Simulation summary

## fcc nickel
r2SCAN, for the best-conducting or the mean polarisation results
energy of the first plasmon for the polarisation of highest conductivity or averaged over polarisations: 5.11 eV

## BiLaSb (P4/nmm)
r2SCAN+rVV10 results
mass density: 8.24 g cm⁻³
energy relative to competing phases: 117 meV/atom
E_coh: 4.09 eV/atom
N(E_F): 0.69 per eV per atom